{"formula": "wz-Al₀.₈₃Sc₀.₁₇N with a cation-site Lu concentration of 2.08%", "case": "σ = 0, single SQS configuration, Al₃₉Sc₈LuN₄₈", "xc": "r²SCAN", "ε_⊥(0) relative to c at fixed strain": 8.75, "static relative permittivity ε_r along c at constant strain": 10.98}
{"formula": "wurtzite GaN with In on 8.33% of the cation sites", "case": "(0001) film at +1% biaxial strain, one quasi-random Ga44In4N48 cell", "xc": "PBEsol", "remark": "not checked against measurements", "ε_⊥(0) relative to c at fixed strain": 10.78, "static relative permittivity ε_r along c at constant strain": 11.73}
{"formula": "boron-doped wurtzite AlN (25% of cation sites) with dopants only in alternate basal planes", "case": "no external stress, supercell composition Al₃₆B₁₂N₄₈", "xc": "PBEsol", "ε_⊥(0) relative to c at fixed strain": 9.67, "static relative permittivity ε_r along c at constant strain": 10.22}
{"formula": "wurtzite GaN with Sc on 33.3% of the cation sites, with the dopants filling whole columns along c", "case": "stress-free, Ga32Sc16N48 cell", "xc": "LDA", "remark": "not checked against measurements", "ε_⊥(0) relative to c at fixed strain": 10.98, "static relative permittivity ε_r along c at constant strain": 13.02}
{"formula": "wz-GaN with a cation-site La concentration of 8.33%", "case": "film orientation (0001), -2% biaxial strain, Ga₄₄La₄N₄₈ simulation cell, one quasi-random structure", "xc": "r²SCAN", "remark": "not checked against measurements", "ε_⊥(0) relative to c at fixed strain": 10.71, "static relative permittivity ε_r along c at constant strain": 12.30}
{"formula": "wurtzite Zn0.67Mg0.33O with Zr on 2.08% of the cation sites and compensating vacancies on 2.08% of the cation sites", "case": "stress-free, one quasi-random Zn30Mg16ZrO48 cell", "xc": "PBEsol", "remark": "not checked against measurements", "ε_⊥(0) relative to c at fixed strain": 8.09, "static relative permittivity ε_r along c at constant strain": 10.48}
{"formula": "wz-GaN with a cation-site Gd concentration of 16.7%", "case": "film orientation (0001), +1% biaxial strain, Ga₄₀Gd₈N₄₈ simulation cell, one quasi-random structure", "xc": "PBEsol", "remark": "not checked against measurements", "ε_⊥(0) relative to c at fixed strain": 11.68, "static relative permittivity ε_r along c at constant strain": 13.78}
{"formula": "Si-doped wurtzite AlN with Si on 6.25% of cation sites and charge-compensating vacancies on 2.08% of cation sites", "case": "film orientation (0001), -3% biaxial strain, Al₄₄Si₃N₄₈ simulation cell, one quasi-random structure", "xc": "r2SCAN+rVV10", "remark": "not checked against measurements", "ε_⊥(0) relative to c at fixed strain": 7.54, "static relative permittivity ε_r along c at constant strain": 8.83}
{"formula": "wz-GaN with a cation-site B concentration of 16.7%", "case": "film orientation (0001), -1% biaxial strain, Ga₄₀B₈N₄₈ simulation cell, one quasi-random structure", "xc": "PBEsol", "remark": "not checked against measurements", "ε_⊥(0) relative to c at fixed strain": 9.99, "static relative permittivity ε_r along c at constant strain": 12.27}
{"formula": "wurtzite-type AlN with boron substituted on 12.5% and gadolinium on 12.5% of the cation sites", "case": "σ = 0, single SQS configuration, Al₃₆B₆Gd₆N₄₈", "xc": "r²SCAN", "ε_⊥(0) relative to c at fixed strain": 10.14, "static relative permittivity ε_r along c at constant strain": 11.22}
{"formula": "wurtzite-type AlN with magnesium substituted on 8.33% and silicon on 8.33% of the cation sites", "case": "film orientation (0001), +1% biaxial strain, Al₄₀Mg₄Si₄N₄₈ simulation cell, one quasi-random structure", "xc": "PBEsol", "remark": "not checked against measurements", "ε_⊥(0) relative to c at fixed strain": 8.66, "static relative permittivity ε_r along c at constant strain": 10.22}
{"formula": "La-doped wurtzite ZnO with La on 4.17% of cation sites and charge-compensating vacancies on 2.08% of cation sites", "case": "σ = 0, single SQS configuration, Zn₄₅La₂O₄₈", "xc": "r²SCAN", "remark": "not checked against measurements", "ε_⊥(0) relative to c at fixed strain": 10.68, "static relative permittivity ε_r along c at constant strain": 10.94}
{"formula": "wz-Al₀.₇₅Sc₀.₂₅N with a cation-site Y concentration of 12.5%", "case": "σ = 0, single SQS configuration, Al₃₀Sc₁₂Y₆N₄₈", "xc": "HSE06", "ε_⊥(0) relative to c at fixed strain": 9.78, "static relative permittivity ε_r along c at constant strain": 14.08}
{"formula": "wz-Al₀.₆₇Sc₀.₃₃N with a cation-site Ga concentration of 8.33%", "case": "film orientation (0001), -1% biaxial strain, Al₂₈Sc₁₆Ga₄N₄₈ simulation cell, one quasi-random structure", "xc": "PBEsol", "remark": "not checked against measurements", "ε_⊥(0) relative to c at fixed strain": 10.04, "static relative permittivity ε_r along c at constant strain": 13.13}
{"formula": "wurtzite GaN with Y on 16.7% of the cation sites", "case": "(0001) film at 0% biaxial strain, one quasi-random Ga40Y8N48 cell", "xc": "PBEsol", "remark": "not checked against measurements", "ε_⊥(0) relative to c at fixed strain": 11.22, "static relative permittivity ε_r along c at constant strain": 13.28}
{"formula": "wz-AlN with a cation-site Nd concentration of 16.7%", "case": "σ = 0, single SQS configuration, Al₄₀Nd₈N₄₈", "xc": "HSE06", "ε_⊥(0) relative to c at fixed strain": 9.92, "static relative permittivity ε_r along c at constant strain": 11.90}
{"formula": "wurtzite AlN with La on 8.33% of the cation sites, with the dopants filling whole columns along c", "case": "stress-free, Al44La4N48 cell", "xc": "r²SCAN", "ε_⊥(0) relative to c at fixed strain": 9.60, "static relative permittivity ε_r along c at constant strain": 10.33}
{"formula": "wz-GaN with a cation-site La concentration of 33.3%", "case": "film orientation (0001), -2% biaxial strain, Ga₃₂La₁₆N₄₈ simulation cell, one quasi-random structure", "xc": "PBEsol", "remark": "not checked against measurements", "ε_⊥(0) relative to c at fixed strain": 18.30, "static relative permittivity ε_r along c at constant strain": 20.42}
{"formula": "wz-ZnO with a cation-site Cd concentration of 25%", "case": "film orientation (0001), +3% biaxial strain, Zn₃₆Cd₁₂O₄₈ simulation cell, one quasi-random structure", "xc": "LDA", "remark": "not checked against measurements; the gap is narrow, which makes responses unsure", "ε_⊥(0) relative to c at fixed strain": 11.62, "static relative permittivity ε_r along c at constant strain": 12.55}
{"formula": "wurtzite GaN with Li on 12.5% of the cation sites and P on 12.5% of the cation sites", "case": "stress-free, one quasi-random Ga36Li6P6N48 cell", "xc": "PBEsol", "remark": "not checked against measurements", "ε_⊥(0) relative to c at fixed strain": 11.32, "static relative permittivity ε_r along c at constant strain": 13.83}
{"formula": "wurtzite Al0.67Sc0.33N with La on 8.33% of the cation sites", "case": "(0001) film at 0% biaxial strain, one quasi-random Al28Sc16La4N48 cell", "xc": "LDA", "remark": "not checked against measurements", "ε_⊥(0) relative to c at fixed strain": 11.75, "static relative permittivity ε_r along c at constant strain": 16.01}
{"formula": "wz-AlN with a cation-site La concentration of 33.3%", "case": "film orientation (0001), +2% biaxial strain, Al₃₂La₁₆N₄₈ simulation cell, one quasi-random structure", "xc": "PBEsol", "remark": "not checked against measurements", "ε_⊥(0) relative to c at fixed strain": 16.99, "static relative permittivity ε_r along c at constant strain": 19.54}
{"formula": "wurtzite GaN with Ca on 4.17% of the cation sites and Zr on 4.17% of the cation sites", "case": "stress-free, one quasi-random Ga44Ca2Zr2N48 cell", "xc": "r2SCAN+rVV10", "remark": "not checked against measurements", "ε_⊥(0) relative to c at fixed strain": 10.00, "static relative permittivity ε_r along c at constant strain": 11.44}
{"formula": "wurtzite-type AlN with zinc substituted on 25% and germanium on 25% of the cation sites", "case": "σ = 0, single SQS configuration, Al₂₄Zn₁₂Ge₁₂N₄₈", "xc": "HSE06", "ε_⊥(0) relative to c at fixed strain": 9.04, "static relative permittivity ε_r along c at constant strain": 10.01}
{"formula": "wurtzite GaN with Be on 12.5% of the cation sites and Hf on 12.5% of the cation sites", "case": "stress-free, one quasi-random Ga36Be6Hf6N48 cell", "xc": "r²SCAN", "remark": "not checked against measurements", "ε_⊥(0) relative to c at fixed strain": 10.63, "static relative permittivity ε_r along c at constant strain": 13.57}
{"formula": "wz-AlN with a cation-site Lu concentration of 16.7%", "case": "film orientation (0001), +2% biaxial strain, Al₄₀Lu₈N₄₈ simulation cell, one quasi-random structure", "xc": "r2SCAN+rVV10", "remark": "not checked against measurements", "ε_⊥(0) relative to c at fixed strain": 8.93, "static relative permittivity ε_r along c at constant strain": 11.49}
{"formula": "wz-ZnO with a cation-site Mg concentration of 50%", "case": "film orientation (0001), -3% biaxial strain, Zn₂₄Mg₂₄O₄₈ simulation cell, one quasi-random structure", "xc": "LDA", "remark": "not checked against measurements", "ε_⊥(0) relative to c at fixed strain": 6.71, "static relative permittivity ε_r along c at constant strain": 7.26}
{"formula": "wurtzite-type AlN with magnesium substituted on 16.7% and tantalum on 8.33% of the cation sites", "case": "film orientation (0001), +1% biaxial strain, Al₃₆Mg₈Ta₄N₄₈ simulation cell, one quasi-random structure", "xc": "r²SCAN", "remark": "not checked against measurements", "ε_⊥(0) relative to c at fixed strain": 8.68, "static relative permittivity ε_r along c at constant strain": 10.68}
{"formula": "wurtzite ZnO with Ca on 8.33% of the cation sites", "case": "(0001) film at -2% biaxial strain, one quasi-random Zn44Ca4O48 cell", "xc": "LDA", "remark": "not checked against measurements", "ε_⊥(0) relative to c at fixed strain": 8.78, "static relative permittivity ε_r along c at constant strain": 9.50}
{"formula": "wurtzite BeO with Zn on 8.33% of the cation sites", "case": "stress-free, one quasi-random Be44Zn4O48 cell", "xc": "PBEsol", "remark": "not checked against measurements", "ε_⊥(0) relative to c at fixed strain": 7.26, "static relative permittivity ε_r along c at constant strain": 8.11, "ε∞ (E ⊥ c)": 3.24, "extraordinary component of the high-frequency dielectric tensor, E ∥ c": 3.30}
{"formula": "wurtzite Ga0.75Sc0.25N with Lu on 16.7% of the cation sites", "case": "stress-free, one quasi-random Ga28Sc12Lu8N48 cell", "xc": "LDA", "remark": "not checked against measurements", "ε_⊥(0) relative to c at fixed strain": 11.17, "static relative permittivity ε_r along c at constant strain": 15.13}
{"formula": "Hf-doped wurtzite Zn₀.₆₇Mg₀.₃₃O with Hf on 4.17% of cation sites and charge-compensating vacancies on 4.17% of cation sites", "case": "σ = 0, single SQS configuration, Zn₂₈Mg₁₆Hf₂O₄₈", "xc": "r²SCAN", "remark": "not checked against measurements", "ε_⊥(0) relative to c at fixed strain": 7.28, "static relative permittivity ε_r along c at constant strain": 11.41}